First-principles data

[r2SCAN meta-GGA] Sn3Y5 (P6_3/mcm, #193): spectral reflectance R(λ) at 450 nm = 45 %, spectral reflectance R(λ) at 550 nm = 48 %, spectral reflectance R(λ) at 633 nm = 50 %, spectral reflectance R(λ) at 650 nm = 50 %
[r2SCAN meta-GGA] Co2PrAs2 (I4/mmm, #139): spectral reflectance R(λ) at 450 nm = 40 %, spectral reflectance R(λ) at 550 nm = 43 %, spectral reflectance R(λ) at 633 nm = 46 %, spectral reflectance R(λ) at 650 nm = 47 %
[r2SCAN meta-GGA] PtAsO4 (I41md): spectral reflectance R(λ) at 450 nm = 19 %, spectral reflectance R(λ) at 550 nm = 36 %, spectral reflectance R(λ) at 633 nm = 33 %, spectral reflectance R(λ) at 650 nm = 32 %
[r2SCAN meta-GGA] Al6Au3Co (P3m1, #156): spectral reflectance R(λ) at 450 nm = 54 %, spectral reflectance R(λ) at 550 nm = 54 %, spectral reflectance R(λ) at 633 nm = 51 %, spectral reflectance R(λ) at 650 nm = 51 %
[r2SCAN meta-GGA] Ta4CuSe8 (P6_3/mmc, #194): spectral reflectance R(λ) at 450 nm = 36 %, spectral reflectance R(λ) at 550 nm = 31 %, spectral reflectance R(λ) at 633 nm = 30 %, spectral reflectance R(λ) at 650 nm = 29 %
[r2SCAN meta-GGA] CuTiHf (I4mm, #107): spectral reflectance R(λ) at 450 nm = 59 %, spectral reflectance R(λ) at 550 nm = 60 %, spectral reflectance R(λ) at 633 nm = 57 %, spectral reflectance R(λ) at 650 nm = 56 %
[r2SCAN meta-GGA] In3Ag2NiY3 (P-62m, #189): spectral reflectance R(λ) at 450 nm = 45 %, spectral reflectance R(λ) at 550 nm = 50 %, spectral reflectance R(λ) at 633 nm = 56 %, spectral reflectance R(λ) at 650 nm = 55 %
[r2SCAN meta-GGA] PtIr2Hf (P4/mmm, #123): spectral reflectance R(λ) at 450 nm = 51 %, spectral reflectance R(λ) at 550 nm = 44 %, spectral reflectance R(λ) at 633 nm = 50 %, spectral reflectance R(λ) at 650 nm = 52 %